Simulation summary

formula	method	remark	result
a single Cu adatom at a close-packed step, with Ti in every second site of its edge, of Cu(100)	PBEsol	the same calculation in r2SCAN+rVV10 missed its lab check on barriers; the added element's arrangement is assumed	upper-terrace diffusion barrier (hopping) 0.673 eV; energy barrier for hops parallel to the step, at its lower edge 0.430 eV; activation energy for hopping down over the step edge, starting at the upper edge 0.771 eV; Schwoebel barrier for hopping over the step edge (descent saddle less terrace saddle) -0.005 eV; step-descent barrier by exchange, from the upper step edge 0.315 eV; ΔEES for the exchange mechanism, ETS(descent) − ETS(terrace) -0.460 eV
lone rhodium adatom at an A step on Rh(111) whose edge has antimony in every second site	PBEsol	the same calculation in r2SCAN+rVV10 missed its lab check on barriers; the adatom is metastable, as it's lower once it enters or rearranges the surface; the added element's arrangement is assumed	upper-terrace diffusion barrier (hopping) 0.146 eV; energy barrier for hops parallel to the step, at its lower edge 0.672 eV; activation energy for hopping down over the step edge, starting at the upper edge 0.736 eV; Schwoebel barrier for hopping over the step edge (descent saddle less terrace saddle) 0.879 eV; step-descent barrier by exchange, from the upper step edge 0.003 eV; ΔEES for the exchange mechanism, ETS(descent) − ETS(terrace) 0.145 eV
one adsorbed Mo atom at a step along the close-packed direction of Mo(110) with an alternating Mo–Mg edge	RPBE	the same calculation in r2SCAN+rVV10 missed its lab check on barriers; the adatom is metastable, as it's lower once it enters or rearranges the surface; the added element's arrangement is assumed	upper-terrace diffusion barrier (hopping) 0.589 eV; energy barrier for hops parallel to the step, at its lower edge 0.915 eV; activation energy for hopping down over the step edge, starting at the upper edge 2.052 eV; Schwoebel barrier for hopping over the step edge (descent saddle less terrace saddle) 1.703 eV; step-descent barrier by exchange, from the upper step edge 0.552 eV; ΔEES for the exchange mechanism, ETS(descent) − ETS(terrace) 0.203 eV
lone iridium adatom at an A step on Ir(111) whose edge has antimony in every second site	PBEsol	the same calculation in r2SCAN+rVV10 missed its lab check on barriers; the adatom is metastable, as it's lower once it enters or rearranges the surface; it may sink or react before it hops; the added element's arrangement is assumed	upper-terrace diffusion barrier (hopping) 0.318 eV; energy barrier for hops parallel to the step, at its lower edge 0.881 eV; activation energy for hopping down over the step edge, starting at the upper edge 1.014 eV; Schwoebel barrier for hopping over the step edge (descent saddle less terrace saddle) 0.620 eV; step-descent barrier by exchange, from the upper step edge 0.263 eV; ΔEES for the exchange mechanism, ETS(descent) − ETS(terrace) -0.131 eV
a single Cu adatom at an A step (with a square microfacet) of Ru(0001)	r2SCAN+rVV10	this method missed its lab check on barriers; the slab's magnetism may be an artefact	upper-terrace diffusion barrier (hopping) 0.125 eV; energy barrier for hops parallel to the step, at its lower edge 0.538 eV; activation energy for hopping down over the step edge, starting at the upper edge 0.458 eV; Schwoebel barrier for hopping over the step edge (descent saddle less terrace saddle) 0.422 eV